Simulation summary

Formula  Space group  Case  Functional  Remark  Result
dehydrated amorphous SiO₂ surface exposing strained silicon atoms and bearing 1.4 free OH groups per square nanometer  -  C atom (bonded to H and 2 C; one of 5 alike) of intact adsorbed aniline, coverage 0.69 × 10¹⁴ cm⁻²  r2SCAN on r2SCAN+rVV10 geometries  one small patch, and a learned potential made the glass; the surface is metastable, as it has a lower form  Bader effective charge of carbon in the ground state 0.13 e; atoms-in-molecules (AIM) charge on C with the core vacancy present and its charge counted -1.21 e; ΔN_Bader of the adsorbate (core-hole state minus ground state, overestimates charge transfer) 0.09; initial-state ΔBE(C 1s) range across like atoms (max − min) 0.36 eV
bare alpha-Al₂O₃ (0001)  -  C atom (in C4H10AlO; bonded to 3 H and C; one of 2 alike) of reacted AlMe2(OiPr) (split into C4H10AlO (on Al and O) and CH3 (on Al)), coverage 0.73 × 10¹⁴ cm⁻²  r2SCAN on r2SCAN+rVV10 geometries  other products may be lower  Bader effective charge of carbon in the ground state -0.01 e; atoms-in-molecules (AIM) charge on C with the core vacancy present and its charge counted -1.11 e; ΔN_Bader of the adsorbate (core-hole state minus ground state, overestimates charge transfer) 0.09; initial-state ΔBE(C 1s) range across like atoms (max − min) 0.19 eV
Si(100)-(2×1):H with H–Si–Si–H dimers  -  C atom (in C2H6Ga; bonded to 3 H and Ga; one of 2 alike) of reacted GaMe3 (split into C2H6Ga (on Si) and CH3 (on Si)), coverage 0.85 × 10¹⁴ cm⁻²  r2SCAN on r2SCAN+rVV10 geometries  other products may be lower  Bader effective charge of carbon in the ground state -0.43 e; atoms-in-molecules (AIM) charge on C with the core vacancy present and its charge counted -1.24 e; ΔN_Bader of the adsorbate (core-hole state minus ground state, overestimates charge transfer) 0.35
pristine TiN(100)  -  C atom (bonded to 3 H and C) of intact adsorbed EtOH, coverage 0.86 × 10¹⁴ cm⁻²  r2SCAN on r2SCAN+rVV10 geometries  -  Bader effective charge of carbon in the ground state 0.00 e
hydroxylated wurtzite ZnO(0001), with 5.6 bridging OH per nm²  -  C atom (in C2H5O3Zn; bonded to 2 H, O and C) of the adsorbed product of the step O-ZnEt* + O3 → O-Zn(OOOEt)* (earlier: ZnEt2 binds at O-H and loses Et as C2H6), coverage 0.92 per nm²  r2SCAN on r2SCAN+rVV10 geometries  the slab has an unscreened polarization field; the product may have lower forms  Bader effective charge of carbon in the ground state 0.45 e; atoms-in-molecules (AIM) charge on C with the core vacancy present and its charge counted -0.61 e; ΔN_Bader of the adsorbate (core-hole state minus ground state, overestimates charge transfer) 0.13
InGaZnO₄ (amorphous, 6.9 surface OH per nm²)  -  C atom (bonded to 2 H, C and Al; one of 3 alike) of intact adsorbed AlEt3, coverage 0.86 × 10¹⁴ cm⁻²  r2SCAN on r2SCAN+rVV10 geometries  one small patch, and a learned potential made the glass; the surface is metastable, as it has a lower form; at best metastable, as a reacted form is lower  Bader effective charge of carbon in the ground state -0.56 e; atoms-in-molecules (AIM) charge on C with the core vacancy present and its charge counted -1.28 e; ΔN_Bader of the adsorbate (core-hole state minus ground state, overestimates charge transfer) 0.08; initial-state ΔBE(C 1s) range across like atoms (max − min) 0.36 eV
distorted cubic TaN(100) without adsorbates  -  C atom (bonded to 3 H and Si) of intact adsorbed SiMe2(NMe2)2, coverage 0.65 × 10¹⁴ cm⁻²  r2SCAN on r2SCAN+rVV10 geometries  the thin slab distorts; the surface is metastable, as it has a lower form; partly dissociated, with a bond stretched by over 18%; the hole is probably overscreened in this small cell  atoms-in-molecules (AIM) charge on C with the core vacancy present and its charge counted -1.40 e; ΔN_Bader of the adsorbate (core-hole state minus ground state, overestimates charge transfer) 0.57
cobalt aluminide  Pm-3m  Cᵢ, most favorable position, C surrounded by 2 Co and 4 Al atoms  r²SCAN  run without spin, though r2SCAN would give the crystal moments  q_Bader(C) -1.97 e; C Bader volume 11.5 Å^3